Within r2SCAN-D4/SMD//B3LYP-D4 with no outer waters, the aqueous conversion of [Hg(C2H4NO2)2(H2O)2] (distorted octahedral, singlet, ligand bound by 2 amine N and 2 carboxyl O) to [Hg(C2H4NO2)2] (seesaw, singlet, ligand bound by 2 amine N and 2 carboxyl O) (balanced by liquid water; ligand, in any protonation state: glycinate) (remark: not checked against measurements) is found to have a standard Gibbs energy change at 25 °C of -13.8 kJ/mol.

the aqueous conversion of [Cu(NO3)(OH)(H2O)4] (octahedral, doublet, ligand bound by 1 O) to [Cu(NO3)(OH)(H2O)2] (square planar, doublet, ligand bound by 1 O) (balanced by liquid water; ligand, in any protonation state: nitrate) was studied in r2SCAN-D4/SMD//B3LYP-D4 with no outer waters (remark: not checked against measurements), where its standard Gibbs energy change at 25 °C equals -3.7 kJ/mol.

Within PBE0-D3(BJ)/SMD//B3LYP-D4 with no outer waters, the aqueous conversion of [WO2(H2PO4)2(OH)(H2O)]⁻ (distorted octahedral, singlet, ligand bound by 2 phosphoryl O, protonated at phosphoryl O ×4) to [WO(HPO4)(H2PO4)(OH)2]⁻ (octahedral, singlet, ligand bound by 3 phosphoryl O, protonated at phosphoryl O ×3) (balanced by liquid water; ligand, in any protonation state: phosphate) (remark: not checked against measurements) is found to have a standard Gibbs energy change at 25 °C of 29.1 kJ/mol.

the aqueous conversion of [Hf(C5HF6O2)(OH)3(H2O)] (distorted octahedral, singlet, ligand bound by 2 carbonyl O) to [Hf(C5HF6O2)(OH)3(H2O)2] (capped octahedral, singlet, ligand bound by 2 carbonyl O) (balanced by liquid water; ligand, in any protonation state: hexafluoroacetylacetonate) was studied in LC-ωPBE-D3(BJ)/SMD//B3LYP-D4 with no outer waters (remark: not checked against measurements), where its standard Gibbs energy change at 25 °C equals 22.5 kJ/mol.

the aqueous conversion of [Ge(C2H2O3)(OH)3]⁻ (trigonal bipyramidal, singlet, ligand bound by 1 alcohol O and 1 carboxyl O) to [Ge(C2H3O3)(OH)4]⁻ (trigonal bipyramidal, singlet, ligand bound by 1 carboxyl O, protonated at alcohol O) (balanced by liquid water; ligand, in any protonation state: glycolate) was studied in ωB97M-V/SMD//B3LYP-D4 with no outer waters (remark: not checked against measurements), where its standard Gibbs energy change at 25 °C equals 29.5 kJ/mol.

Within LC-ωPBE-D3(BJ)/SMD//B3LYP-D4 with no outer waters, the aqueous conversion of [Cu(C3H4N2)3(H2O)2]²⁺ (square pyramidal, doublet, ligand bound by 3 ring N, protonated at ring N ×3) to [Cu(C3H4N2)3(H2O)]²⁺ (square planar, doublet, ligand bound by 3 ring N, protonated at ring N ×3) (balanced by liquid water; ligand, in any protonation state: imidazole) (remark: not checked against measurements) is found to have a standard Gibbs energy change at 25 °C of 7.1 kJ/mol.

the aqueous conversion of [Ce(C6H5O3)(H2O)6]²⁺ (dodecahedral, doublet, ligand bound by 1 carbonyl O and 1 phenolic O) to [Ce(C6H5O3)(H2O)7]²⁺ (dodecahedral, doublet, ligand bound by 1 phenolic O) (balanced by liquid water; ligand, in any protonation state: maltolate) was studied in LC-ωPBE-D3(BJ)/SMD//B3LYP-D4 with no outer waters (remark: not checked against measurements), where its standard Gibbs energy change at 25 °C equals 24.6 kJ/mol.

the aqueous conversion of [Ce(C2H5NO2)2(OH)2(H2O)4]²⁺ (dodecahedral, singlet, ligand bound by 2 carboxyl O, protonated at amine N ×2) to [CeO(C2H5NO2)2(H2O)3]²⁺ (octahedral, singlet, ligand bound by 2 carboxyl O, protonated at amine N ×2) (balanced by liquid water; ligand, in any protonation state: glycinate) was studied in LC-ωPBE-D3(BJ)/SMD//B3LYP-D4 with no outer waters (remark: not checked against measurements), where its standard Gibbs energy change at 25 °C equals -30.3 kJ/mol.